Calculated properties

r²SCAN+rVV10 with HSE06 band edges predicts that C<sub>i</sub> in trigonal Te (growth conditions chosen to minimise the dopant's formation energy, C chemical potential 0 eV referenced to the element) (remark: an unsure finite-size correction; a lower state may be missing; the defect may not keep this charge in a larger cell; not checked against measurements) has an E<sub>form</sub> at the VBM (q = +4) of 4.95 eV and an E<sub>form</sub> at the VBM (q = +3) of 4.57 eV.

rev-vdW-DF2 gives the elementary step *TaBr → *Ta + *Br on the Al-terminated (110) surface of Al<sub>3</sub>Ta (remark: this method missed its lab check) an activation energy (E<sub>a</sub>) relative to the adsorbed reactant state of 0.88 eV.

HSE06 on r²SCAN geometries predicts that a Zn atom (bonded to 3 O and 1 H; to 4 O without the defect; 1.67 Å from the defect) at an O vacancy holding one H (charge -1; as H on metal; the missing O was bonded to 1 In and 2 Zn; nearest metals Zn at 1.9 Å, Zn at 2.3 Å, Zn at 2.9 Å, In at 2.9 Å and Zn at 3.3 Å) in amorphous In-Ga-Zn-O (In:Ga:Zn = 1:1:2) (remark: such values missed their lab check; a learned potential made the glass; it may ionize in a larger cell; metals trap two of the electrons, and in HSE06 such forms are almost never as stable as charge +1; includes a lasting rearrangement of the glass) has a ⁶⁷Zn C_Q of 18.1 MHz.

r²SCAN-D4//ωB97X-D3(BJ) gives the gas-phase ligand exchange ScCp2Cl + AlH3 → ScHCp2 + AlH2Cl (remark: not checked against measurements) a H(products) − H(reactants) at 298 K of 54.5 kJ mol⁻¹.

harmonic transition-state theory on RPBE//rev-vdW-DF2 gives the reaction CH2NH* → CH2N* + H* on Si-terminated C54-TiSi2(111) a log10 of the rate constant of the forward reaction in s⁻¹ at 200 °C of 1.1, a log10 of the rate constant of the forward reaction in s⁻¹ at 300 °C of 3.2, a log10 of the rate constant of the forward reaction in s⁻¹ at 400 °C of 4.7, a log10 k<sub>b</sub> (s⁻¹ per site, unit coverages) at 300 °C of 5.6 and a common logarithm of the reaction probability per molecule striking the surface from the gas at 300 °C of -6.6.

HSE06 on r²SCAN geometries predicts that an O atom (bonded to 1 In and 2 Ga at 1.85 to 2.17 Å) in amorphous In-Ga-Zn oxide (In:Ga:Zn = 5:1:6) (defect-free, quenched sample 2) (remark: such values missed their lab check; a learned potential made the glass) has a ¹⁷O quadrupolar coupling constant C_Q of 3.72 MHz.

DFT-r2SCAN predicts that polar orthorhombic Hf<sub>0.5</sub>Zr<sub>0.5</sub>O<sub>2</sub> (space group 29) with cation-site Zn at 6.25% and compensating O vacancies on 3.12% of the O sublattice (fully relaxed (zero stress), one Hf<sub>15</sub>Zr<sub>15</sub>Zn<sub>2</sub>O<sub>62</sub> SQS realization, single ferroelectric domain, Voigt axes 1 ∥ long lattice vector and 3 ∥ P counted from fluorite) (remark: not checked against measurements) has a piezoelectric strain coefficient d<sub>33</sub> of -0.7 pm/V, a piezoelectric strain coefficient d<sub>31</sub> of -2.6 pm/V, a piezoelectric strain coefficient d<sub>32</sub> of -2.3 pm/V, a piezoelectric strain coefficient d<sub>15</sub> of -0.9 pm/V, a piezoelectric strain coefficient d<sub>24</sub> of 9.5 pm/V and a d<sub>33,f</sub> with in-plane substrate clamping, along c of -2.15 pm/V.

scalar-relativistic MP2 gives an isolated pair of neutral Ca and Pb atoms (lowest electronic state found, head-on collision, by centre-of-mass energy) (remark: not checked against measurements; lacks spin-orbit coupling, which matters here) a r<sub>min</sub> at 1 eV of 2.341 angstrom, a r<sub>min</sub> at 3 eV of 2.152 angstrom, a r<sub>min</sub> at 10 eV of 1.814 angstrom, a r<sub>min</sub> at 30 eV of 1.501 angstrom and a r<sub>min</sub> at 100 eV of 1.171 angstrom.

PBE0-D3(BJ)//ωB97X-D3(BJ) gives e + CdF → Cd+ + F- + e (ion-pair production, gas phase) (remark: not checked against measurements) a thermochemical onset at 0 K of 8.06 eV.

DFT-r2SCAN predicts that an ordered alloy with Al substituting for 1 of 6 Ga atoms in GaN (P6<sub>3</sub>mc, no. 186) (B4 parent lattice, cell formula Ga<sub>5</sub>AlN<sub>6</sub>, cell symmetry P31m, total charge 0, shear plane (10-10), shear direction [-12-10], all other stresses zero) has a strain normal to the shear plane at 1.4% shear strain of 0.0 %, a strain normal to the shear plane at 3.5% shear strain of 0.1 %, a strain normal to the shear plane at 7% shear strain of 0.4 %, a strain normal to the shear plane at 10.5% shear strain of 0.8 %, a strain normal to the shear plane at 14% shear strain of 1.3 % and a strain normal to the shear plane at 17.5% shear strain of 1.9 %.

r²SCAN on HSE06 geometries gives La<sub>Zr</sub> in monoclinic ZrO<sub>2</sub> (P2<sub>1</sub>/c, no. 14) (charge 0, spin 1/2, about C1 symmetry, nucleus: Zr with 7 O at 2.03 to 2.47 Å, 2.05 Å from the atom with the most spin) (remark: a lower, rearranged state exists; the isotropic part lacks core polarization; in a test radical the isotropic part was over 25% off the all-electron value) a b(⁹¹Zr) (axial hf coupling, A∥ = a + 2b) of 0.72 MHz.

binary-encounter-Bethe (BEB) theory on Hartree-Fock orbitals with an ωB97M-V threshold gives gaseous SnH(OH)3 (name: hydridotrihydroxotin) (remark: not checked against measurements) a total electron impact ionisation cross-section at 100 eV of 8.63 Å², a total electron impact ionisation cross-section at 200 eV of 7.25 Å², a total electron impact ionisation cross-section at 500 eV of 4.45 Å² and a total electron impact ionisation cross-section at 1000 eV of 2.75 Å².

HISS predicts that the In<sub>Si</sub>–Au<sub>Si</sub> pair in c-Si (net magnetization 1 μB (q = +1), 2 μB (q = 0)) (remark: the spin is unsure) has a ΔQ (+1/0) of 1.98 amu^½ Å and a ΔR<sub>max</sub> between charge states +1 and 0 of 0.11 angstrom.

RPBE ΔSCF on r²SCAN+rVV10 geometries predicts that a C atom (bonded to 3 H and C) of intact adsorbed BuSH on bare Rh(111) (coverage 1.01 per nm²) (remark: its lab check passed, but had no case like this; at best metastable, as a reacted form is lower) has a C 1s binding energy (referenced to the Fermi level, calibrated to one measured line) of 284.38 eV.

ωB97M-V/SMD//B3LYP-D4 with no outer waters gives aqueous [NbO(C6H5O2)(OH)2(H2O)] (distorted octahedral, singlet, ligand bound by 1 phenolic O and 1 phenolic OH, protonated at coordinated phenolic O; ligand, in any protonation state: catecholate) an IAO-derived charge on the niobium atom of 1.80 e, an intrinsic atomic orbital charge on the catecholate ligand of -0.42 e, a mean IAO partial charge on the OH ligands of -0.43 e, an oxo ligand charge (IAO) of -0.70 e, an IAO charge on the water ligand of 0.17 e and a most positive H atomic charge (IAO) of 0.440 e.

DFT-PBEsol predicts that tetragonal YCoIn<sub>5</sub> (P4/mmm, no. 123) (r2SCAN lattice parameters and atomic positions) has a Sharvin conductance per unit area through the (001) plane of 0.327 ×10¹⁵ S/m², a Sharvin conductance per unit area through the (100) plane of 0.414 ×10¹⁵ S/m², a Sharvin conductance per unit area through the (110) plane of 0.453 ×10¹⁵ S/m², a Sharvin conductance per unit area through the (101) plane of 0.413 ×10¹⁵ S/m² and a Sharvin conductance per unit area through the (111) plane of 0.435 ×10¹⁵ S/m².

PBE0-D3(BJ)//ωB97X-D3(BJ) predicts that the gas-phase reaction Si(CH3)2(N(CH3)2)2 + cyclo[NHSiH2NHSiH2] → Si(CH3)2(N(CH3)2)(cyclo[NSiH2NHSiH2]) + HN(CH3)2 (second reactant: a molecular model of a silazane ring of two Si; surface modeled: silicon nitride) (remark: not checked against measurements; a structure keeps a stray imaginary mode) has an enthalpy of the singlet transition state relative to the separated reactants at 298 K of 103.9 kJ mol⁻¹.

r²SCAN+rVV10//rev-vdW-DF2 predicts that monoclinic CuBr<sub>2</sub> (C2/m, no. 12) (remark: not checked against measurements; has imaginary modes; open d shells are described poorly without a U) has a ΔH<sub>f</sub>(298 K) from Cu(s) and Br<sub>2</sub>(g, 1 bar), harmonic approximation of -0.607 eV per atom.

rev-vdW-DF2 predicts that surface-bound MoO(H<sub>2</sub>O)N on (001)-oriented, Mo/N-terminated beta-phase Mo<sub>2</sub>N has an adsorbate net charge from Bader charge analysis of -0.83 e, a work function change upon adsorption at one adsorbate per 1.08 nm² of -0.39 eV and a top harmonic vibrational frequency of the adsorbed species of 3604 1/cm.

HSE06 on r²SCAN geometries predicts that a Zn atom (bonded to 4 O at 1.93 to 2.10 Å) in InGaZnO<sub>4</sub> in the amorphous phase (sample 4, generated by quenching, no defect introduced) (remark: such values missed their lab check; a learned potential made the glass) has a ⁶⁷Zn C_Q of -18.7 MHz.

r²SCAN with spin–orbit coupling predicts that B2 ScIr (Pm-3m) (r2SCAN structure) has a resistivity–mean free path product, constant-λ approximation of 38.7 ×10⁻¹⁶ Ω m².

rev-vdW-DF2//r²SCAN+rVV10 gives the reaction aniline → NHPh* + H* (by N-H scission, on the surface's metal atoms) on Mo(110) with a (2×1) array of threefold-coordinated O adatoms at a coverage of 0.5 ML (supercell area of 1.12 nm²) (remark: not checked against measurements) an energy of the adsorbed products relative to the separated reactants of -1.52 eV.

HISS gives missing O atom with N added, near the boundary of amorphous Al<sub>2</sub>O<sub>3</sub> on amorphous In<sub>3</sub>GaZn<sub>2</sub>O<sub>8</sub> (6.7 Å deep in a-In<sub>3</sub>GaZn<sub>2</sub>O<sub>8</sub>, measured from interface 2) (remark: one site in one model; a metastable level in HSE06; the glass itself may hold the carrier; includes a wider rearrangement of the stack; the same calculation in HSE06 missed its lab check) a trap energy E<sub>T</sub> − E<sub>V</sub> for the +2/+1 transition, with respect to the a-In<sub>3</sub>GaZn<sub>2</sub>O<sub>8</sub> valence band of 2.23 eV.

DFT-r2SCAN gives an In atom (bonded to 5 O; 3.84 Å from the defect) at interstitial H (charge -1; as a hydroxyl; nearest metals In at 2.6 Å, In at 2.6 Å, Ga at 2.7 Å, Zn at 2.8 Å and In at 3.1 Å) in amorphous In-Ga-Zn-O (In:Ga:Zn = 3:1:2) (remark: such values missed their lab check, which had only other elements; a learned potential made the glass; it may ionize in a larger cell; metals trap two of the electrons, and in HSE06 such forms are almost never as stable as charge +1) a ¹¹⁵In quadrupolar coupling constant C_Q of 115 MHz and a quadrupolar asymmetry of 0.78.